Simulation summary

## Fe-Co-Sn compound FeCo$_{3}$Sn$_{8}$ (P422, #89)
PET-OMat-S (machine-learned potential) results
shear modulus (VRH average): 49.10 GPa
E$_{VRH}$: 123.0 GPa
maximum phonon frequency at Γ (simulation cell): 215.3 cm-1
formation energy referenced to the I4/mcm phases of FeSn$_{2}$ and CoSn$_{2}$: 14.56 meV/atom
ν (Hill average): 0.253
isotropic aggregate V$_{P}$: 4.124 km s⁻¹

## TaNbSi (tantalum niobium silicide) (Fmmm, #69)
PET-OMAD-S (machine-learned potential) results
shear modulus (VRH average): 74.08 GPa
E$_{VRH}$: 194.3 GPa
ν (Hill average): 0.311
isotropic aggregate V$_{P}$: 5.075 km s⁻¹
isotropic aggregate V$_{S}$: 2.656 km s⁻¹
θ$_{D}$^el: 351.7 K

## Y-Ni-Ag compound YNi$_{3}$Ag$_{2}$ (P6/mmm, #191)
MACE-MPA-0 (machine-learned potential) results
shear modulus (VRH average): 53.21 GPa
E$_{VRH}$: 139.4 GPa
single-crystal elastic constant C11: 208.2 GPa
single-crystal elastic constant C12: 95.48 GPa
single-crystal elastic constant C13: 68.04 GPa
single-crystal elastic constant C33: 223.9 GPa

## ScTiN2 (R-3m)
PET-MAD-S 1.6 (machine-learned potential) results
shear modulus (VRH average): 170.2 GPa
E$_{VRH}$: 410.2 GPa
single-crystal elastic constant C11: 451.4 GPa
single-crystal elastic constant C12: 114.4 GPa
single-crystal elastic constant C13: 127.3 GPa
single-crystal elastic constant C33: 445.5 GPa

## Fe-Rh-Al-Ga compound Fe$_{2}$Rh$_{6}$AlGa$_{3}$ (I4mm, #107)
PET-OMat-S (machine-learned potential) results
shear modulus (VRH average): 73.83 GPa
E$_{VRH}$: 194.9 GPa
maximum phonon frequency at Γ (simulation cell): 302.9 cm-1
formation energy referenced to the P4/mmm phases of FeRh$_{3}$Al$_{2}$ and FeRh$_{3}$Ga$_{2}$: 0.658 meV/atom
ν (Hill average): 0.320
isotropic aggregate V$_{P}$: 5.359 km s⁻¹

## Sr-Cu compound SrCu$_{5}$ (F$\bar{4}$3m, #216)
PET-OMAD-S (machine-learned potential) results
shear modulus (VRH average): 17.93 GPa
E$_{VRH}$: 50.40 GPa
single-crystal elastic constant C11: 115.5 GPa
single-crystal elastic constant C12: 75.25 GPa
single-crystal elastic constant C44: 16.60 GPa
ν (Hill average): 0.405

## GaSc3InN5 (Imm2)
DFT-PBEsol results
shear modulus (VRH average): 116.9 GPa
E$_{VRH}$: 294.7 GPa
ν (Hill average): 0.261
isotropic aggregate V$_{P}$: 7.878 km s⁻¹
isotropic aggregate V$_{S}$: 4.483 km s⁻¹

## Ga$_{2}$In$_{3}$P$_{3}$Sb$_{2}$ (R3m, #160)
PET-OMat-S+D3(BJ) (machine-learned potential) results
shear modulus (VRH average): 21.16 GPa
E$_{VRH}$: 56.06 GPa
single-crystal elastic constant C11: 78.40 GPa
single-crystal elastic constant C12: 33.95 GPa
single-crystal elastic constant C13: 37.56 GPa
single-crystal elastic constant C33: 111.5 GPa